| Formula | System | Functional | Remark | Result |
|---|---|---|---|---|
| the reaction BHOC(CH3)(CHC(CH3)(O))* → BOC(CH3)(CHC(CH3)(O))* + H* on Ir(111) | - | optB88-vdW//rev-vdW-DF2 | not checked against measurements | ΔE_rxn (species adsorbed separately) -0.52 eV |
| OH* → H* + O* on O-precovered Rh(111) (11.9 O atoms/nm²) | 1.01 nm² of surface per periodic cell | optB88-vdW//rev-vdW-DF2 | not checked against measurements | ΔE_rxn (species adsorbed separately) 0.66 eV |
| clean Cu(111) surface | reaction Hf(NEtMe)4 → C12H31HfN4* + H* (by C-H scission; Hf(NEtMe)4 = tetrakis(ethylmethylamido)hafnium) at a full inhibitor layer of ethanol (bound by EtOH → C2H5O* + ½ H2; 4.7 per nm²), cell footprint 1.48 nm² | optB88-vdW//r²SCAN+rVV10 | not checked against measurements; the inhibitors move aside, over an unknown barrier | reaction energy to the adsorbed products, relative to the separated reactants 0.37 eV |
| reaction Si2H6* + I* → SiH3SiH2* + HI* on Si-terminated ZrSi2(021) (axes c < a < b) | - | RPBE//rev-vdW-DF2 | not checked against measurements; a pose with a barely broken bond is lower | ΔE_rxn (species adsorbed separately) 0.51 eV |
| loss of one H atom from adsorbed CH3NHCHCH2 to the Ru(0001) surface, leaving CH3NHCCH2* and H* | - | RPBE//rev-vdW-DF2 | not checked against measurements | ΔE_rxn (species adsorbed separately) -0.28 eV |
| hydroxylated monoclinic ZrO2(-111), with 4.5 bridging OH per nm² | reaction Si(nPr)(OMe)3 → Si(nPr)(OMe)2* + OMe* (Si(nPr)(OMe)3 = trimethoxy(propyl)silane), 1.33 nm² cell | r²SCAN+rVV10 | not checked against measurements | reaction energy to the adsorbed products, relative to the separated reactants -1.87 eV |
| hydrogenated amorphous silicon carbonitride (a-SiCN:H, 39 at.% H, Si36N22C28H54 cell) | reaction Si-N + H2O → Si-OH + H-N of one molecule with one Si-N bond, one Si–N bond (1.77 Å) selected for a low-lying TS, with 2 N and 2 C on the attacked Si, and 1 H and 2 Si on the leaving N, whose other bonds make angles of 116° and 118° with it | r²SCAN+rVV10 | this method missed its lab check on reaction energies; the glass is a bond-switching model | net reaction energy E_rxn (reference: molecule in vacuum and empty glass matrix, negative values favorable) -1.05 eV |
| surface reaction HCHO(a) → CH2(a) + O(a) on the Si termination of hexagonal MoSi2(10-11) | - | r²SCAN+rVV10//rev-vdW-DF2 | not checked against measurements | ΔE_rxn (species adsorbed separately) -1.15 eV |
| surface reaction SiHCl* → SiH* + Cl* on the Si-terminated PtSi(011) surface (axes b < a < c) | - | rev-vdW-DF2 | not checked against measurements | ΔE_rxn (species adsorbed separately) -0.40 eV |
| the reaction IrF6* + AlH3* → IrF5* + AlH3F* on Al/Ir-terminated IrAl(110) | - | r²SCAN+rVV10//rev-vdW-DF2 | this method puts whole depositions too far uphill; the surface itself rearranges; a bond is so stretched that an adsorbate may be little more than its pieces | ΔE_rxn (species adsorbed separately) -3.18 eV |
| reaction acac* → CH3C(O)CHC(CH2)O* + H* on Si-terminated NiSi2(111) | acac: acetylacetonate | rev-vdW-DF2 | not checked against measurements | ΔE_rxn (species adsorbed separately) 0.02 eV |
| a-MoO3 with 4.1 OH/nm² (Mo native oxide model) | reaction O-[C3H9Si]* + MoO2Cl2 → O-MoOCl2(O[C3H9Si])* at a full inhibitor layer of (dimethylamino)trimethylsilane (bound by SiMe3(NMe2) + H* → SiC3H9* + C2H7N; 2.7 per nm²), less one molecule per cell,, cell footprint 1.46 nm² | r²SCAN+rVV10 | not checked against measurements; one patch of a glass that a learned potential made | reaction energy to the adsorbed products, relative to the separated reactants -0.11 eV |
| bare W(110) | reaction Mo(PhEt)2 → C16H19Mo* + H* (by C-H scission; Mo(PhEt)2 = bis(ethylbenzene)molybdenum) at a full inhibitor layer of ethanol (bound by EtOH → C2H5O* + ½ H2; 6.7 per nm²), 1.48 nm² cell | optB88-vdW//r²SCAN+rVV10 | not checked against measurements | reaction energy to the adsorbed products, relative to the separated reactants 0.87 eV |
| scission of chemisorbed CH3C(CH2)OH into adsorbed CH3C(CH)OH and adsorbed H on CsCl-type RuSi(110) with Ru/Si termination | - | RPBE//rev-vdW-DF2 | not checked against measurements | ΔE_rxn (species adsorbed separately) 0.61 eV |
| the reaction SiI2N(CH3)2* → N(CH3)2* + SiI2* on Si-terminated C49-TiSi2(021) (axes a < c < b) | - | rev-vdW-DF2 | not checked against measurements; an adsorbate has partly split | ΔE_rxn (species adsorbed separately) -0.25 eV |
| CH2(a) → CH(a) + H(a) on the Si-terminated (111) face of CoSi2 | - | rev-vdW-DF2 | not checked against measurements | ΔE_rxn (species adsorbed separately) 0.75 eV |